hexagonal CuSe was studied in r2SCAN+D3(BJ), where its formation energy from the elements equals -0.2 eV per atom. When it is measured, the formation enthalpy is -0.205 eV/atom (α, 298.15 K, direct synthesis calorimetry). In<sub>2</sub>Ga<sub>2</sub>PAs<sub>3</sub> [#160] was studied in r2SCAN+SOC (remark: doubtful: it includes the strain energy of another functional's geometry), where its formation energy from the elements equals -0.4 eV per atom.